First-principles data

r²SCAN+rVV10 predicts that the band of the bend of SiH bonded to three Si (mixed with the symmetric Si-C stretch of CH3 bonded to Si; 3 modes per cell) at the reacting site after the step Si-H* + SiMe3Cl → Si-SiMe3* + HCl on H/Si(100)-(2×1) at 1 ML coverage (one H on each dimerized Si) (in-plane cell area of 1.2 nm²) (remark: not checked against measurements; this method's intensities are noisy on Si and Ge, and weak ones by twofold or more; the product may have lower forms) has an infrared intensity I<sub>⊥</sub> (per cell, field perpendicular to the surface plane) of 6.0 km/mol.

r2SCAN predicts that O_i defect in amorphous In-Ga-Zn oxide, cation ratio In:Ga:Zn = 2:3:1 (at a site where it rests at charge 0 as a peroxide ion, with O bonded to Ga at 2.11 Å, In at 2.20 Å, In at 2.54 Å, and O bonded to Ga at 2.16 Å, In at 2.17 Å, In at 2.48 Å, Fermi level at the conduction band minimum, against ½O2) (remark: a learned potential made the glass; not checked against measurements, and a related check on crystals missed; one site in one model; includes a lasting rearrangement of the glass) has an E<sub>form</sub>, charge state -2 of -1.36 eV.

B3LYP-D4/C-PCM gives the second transition state in the aqueous cleavage of the Ge-H bond of Ge(GeH3)2(OH)-H (a cluster model of germanium) by F⁻ (3 further explicit waters, etchant at 1 mol/L, direct path with no adduct; at this point: H transfer) an internuclear distance of the scissile Ge–H bond to the leaving group of 3.357 angstrom and a magnitude of the imaginary frequency ν‡ of 1260 cm^-1.

r²SCAN molecular dynamics gives a recoiling O atom in SiO2 (α-quartz structure, bonded to 2 Si, 180-atom cell at 0 K, kicked about 3° off [11-20], 22° from pointing at a bonded neighbour, on a line that passes 0.3 Å from the O atom 4.9 Å ahead) (remark: this method missed its lab check in oxides; from the kinematics of one head-on collision with a free atom) a minimum xenon ion kinetic energy to reach the recoil threshold for any stable defect of 96.6 eV and a threshold electron energy for any lasting knock-on damage of 224 keV.

ωB97X-D3(BJ) gives gaseous PH2(SiH3) (name: (silyl)phosphine) a r(P-H) (center to ligand) of 1.416 angstrom, a P–Si interatomic distance of 2.245 angstrom, a ∠H–P–H of 94 deg and an angle subtended at P by H and Si of 94 deg.

r²SCAN + harmonic transition-state theory gives an O dangling bond (backed by one Si) near the interface of SiO2 on Si(001) (3.8 Å into the amorphous SiO2 from interface 1, total charge 0, reaction: O-H → bare O + H on a nearby anion) (remark: one path at one site in one model; a route with other bond changes is lower; only H's modes are counted; no tunnelling; not checked against measurements) a forward kinetic isotope effect, k<sub>H</sub>/k<sub>D</sub>, at 125 °C of 3.1, a forward kinetic isotope effect, k<sub>H</sub>/k<sub>D</sub>, at 400 °C of 2.2, a hydrogen/deuterium rate ratio of the back reaction at 125 °C of 3.0 and a hydrogen/deuterium rate ratio of the back reaction at 400 °C of 2.1.

r2SCAN predicts that F_i defect in amorphous In-Ga-Zn oxide, cation ratio In:Ga:Zn = 2:1:1 (charge state -1, fluoride ion, F–In bond lengths 2.11 and 2.30 Å) (remark: a learned potential made the glass) has a highest harmonic frequency from a partial Hessian of the defect atoms only of 379 cm^-1 and a QTAIM charge of that F atom of -0.80 e.

HSE06 predicts that an O vacancy near the interface of monoclinic HfO2(001) on amorphous SiO2 (4.8 Å into the amorphous SiO2 from interface 1, at a site bonded to 2 Si) (remark: one site in one model; a metastable level; this method missed its lab check; includes rebonding) has a vertical level above the valence band of monoclinic HfO<sub>2</sub>, charge +1 to 0 of 3.50 eV, an E(q = 0, geometry of q = +1) − E(q = 0, relaxed geometry) of 2.35 eV and a configuration-coordinate difference ΔQ between the +1 and 0 charge states of 3.8 amu^½ Å.

ωB97M-V without VV10//ωB97X-D3(BJ) gives gaseous SnF2Cl2 (name: dichlorodifluorotin) (remark: not checked against measurements) an electronic contribution to the mean static polarizability of 9.27 Å³.

ωB97M(2)//PBE0-D3(BJ) gives the gas-phase reaction GaCl2(NEt2) → GaCl2(NHEt) + C2H4 (remark: not checked against measurements) an enthalpy change of the reaction at 298 K of 79.1 kJ mol⁻¹.

PBEsol ΔSCF on r²SCAN+rVV10 geometries gives a C atom (bonded to H and 2 O) of intact adsorbed HCOOH on Mo(110)-(2×1) with 0.5 ML of O in threefold hollow sites (adsorbate coverage of 0.89 per nm²) (remark: not checked against measurements; at best metastable, as a reacted form is lower) a C 1s binding energy plus the adsorbate-free surface's work function, minus the 1s binding energy of C bonded to H and 2 O in gas-phase HCOOH of -3.10 eV.

HSE06 predicts that a single N-for-O substitution in an amorphous oxide with cation composition In:Ga:Zn = 2:1:2 (O site originally coordinated by two Ga (1.78, 1.91 Å) and one In (2.15 Å), Fermi level at the CBM, referenced to ½N<sub>2</sub> and ½O<sub>2</sub>) (remark: a learned potential made the glass; not checked against measurements, and a related check on crystals missed; a single hole may be bound too weakly; one site in one model) has an E<sub>form</sub>, charge state 0 of 4.88 eV.

rev-vdW-DF2//r²SCAN+rVV10 gives the reaction Mg* + 2 F* + DME(g) → Mg vacancy + MgF2(DME)(g) (DME = 1,2-dimethoxyethane) at a top Mg atom (originally bonded to 5 F) on (110)-oriented MgF<sub>2</sub> surface (surface area of 1.58 nm² per cell) (remark: not checked against measurements) an overall reaction energy, normalised to the number of atoms removed of 3.83 eV.

binary-encounter-Bethe (BEB) theory on Hartree-Fock orbitals with an ωB97M-V threshold predicts that gaseous MoO (name: molybdenum monoxide) (remark: not checked against measurements; Hartree-Fock's electronic state may differ from DFT's) has an electron-impact TICS at 8 eV of 0.0663 Å², an electron-impact TICS at 10 eV of 0.532 Å², an electron-impact TICS at 12 eV of 1.06 Å², an electron-impact TICS at 15 eV of 1.97 Å², an electron-impact TICS at 20 eV of 3.42 Å² and an electron-impact TICS at 30 eV of 5.13 Å².

HSE06 predicts that Ru at an interstitial site (Ru<sub>i</sub>) in corundum (aluminium oxide) (net spin moment: 1 μB for charge +1, 2 μB for charge 0) (remark: the spin is unsure; such barriers missed their lab check, and real ones can be far lower) has a Marcus barrier for electron capture in charge state +1 of 0.01 eV.

a mean-field microkinetic model on rev-vdW-DF2 (worse than guessing on published processes) predicts that thermal atomic layer deposition of Rh on Rh(111) using CpRh(CO)2 and CH<sub>3</sub>OH (doses: 10 Pa for 2 s then 100 Pa for 10 s, with 5 s purges) (remark: this model missed its lab check; the model has no sink for the precursor's carbon, so any that stays limits growth; no growth of Rh, with solid C favoured; that may be false, as this functional puts deposition too far uphill; not yet steady) has a net GPC (Rh, 100 °C) of 0.020 atoms/nm².

LC-ωPBE-D3(BJ)/SMD//B3LYP-D4 gives the aqueous cleavage of the B-O bond of B(OH)2-OSi(OH)3 (a cluster model of borosilicate glass) by HF with HCl (3 extra explicit H2O, [preassociated etchant] = 1 M, associative alternative to the lowest-energy path found) (remark: this method missed its lab check) a largest free energy barrier at 25 °C measured from the reactants or any preceding minimum of 45.5 kJ mol⁻¹.

scalar-relativistic CCSD(T) gives an isolated neutral N–Ru atom pair (lowest electronic state found, head-on collision, vs. center-of-mass energy) (remark: not checked against measurements) a minimum interatomic separation R<sub>min</sub> in a collision at 1 eV of 1.247 angstrom, a minimum interatomic separation R<sub>min</sub> in a collision at 3 eV of 1.211 angstrom, a minimum interatomic separation R<sub>min</sub> in a collision at 10 eV of 1.122 angstrom, a minimum interatomic separation R<sub>min</sub> in a collision at 30 eV of 0.988 angstrom, a minimum interatomic separation R<sub>min</sub> in a collision at 100 eV of 0.805 angstrom and a minimum interatomic separation R<sub>min</sub> in a collision at 300 eV of 0.627 angstrom.

PBE0-D3(BJ) predicts that the gas-phase reaction Al(CH3CH(CH2)CH3)2(N(CH3)2) → AlH(CH3CH(CH2)CH3)(N(CH3)2) + CH3C(CH2)CH3 has a magnitude of the imaginary vibrational wavenumber at the saddle point of 640 cm^-1, a C-H separation at the saddle point for the dissociating bond of 1.715 angstrom, an Al-C separation at the saddle point for the dissociating bond of 2.10 angstrom and a r(Al···H) of the newly forming bond in the transition structure of 1.668 angstrom.

RPBE gives N impurity at the Sigma 11 (113) symmetric tilt boundary about [1-10] in fcc Ir (solute coverage of one atom per 0.86 nm²) (remark: the same calculation in r2SCAN missed its lab check) a lowest segregation energy, referenced to an interstitial site in bulk Ir (negative values favour segregation) of -0.43 eV.

dielectric-dependent r²SCAN hybrid on r²SCAN geometries predicts that the vacancy Frank partial in boron nitride (BN) (F-43m, #216) (b = 1/3⟨111⟩, line direction ⟨110⟩, stacking fault on (111), lowest-energy core structure found, dislocation dipole array with core separation 12 Å) (remark: not checked against measurements; the cell has little or no gap, so it may not be converged; a split core, whose energy depends on the cell; an electronic state is unsure) has a total energy per unit length of dislocation line, E<sub>core</sub> + E<sub>el</sub> + E<sub>SF</sub>, B/N core average of 3.837 eV/Å.

HSE06 gives a Ga atom (bonded to 4 O at 1.82 to 1.86 Å; 4.6 Å into the β-Ga2O3 from the interface) in a stack of β-Ga<sub>2</sub>O<sub>3</sub>(001) capped with amorphous SiO<sub>2</sub> (remark: one small model of the interface) a net charge on Ga from ground-state IAO population analysis of 1.14 e.

rev-vdW-DF2 predicts that Zn substituting for one Ir atom at a depth of 3.5 Å in Si-terminated IrSi(011) (axes chosen so that b < a < c) (remark: this method missed its lab check on pure metals; a whole plane shifted sideways, so it may depend on the slab's size) has a substitution energy of Zn for Ir relative to bulk Zn and bulk Ir of 0.87 eV.

ωB97M-V//ωB97X-D3(BJ) gives gaseous Mn(O2CH)2 (name: bis(formato)manganese) an energy change on structural relaxation of the cation after vertical ionization of -1.59 eV.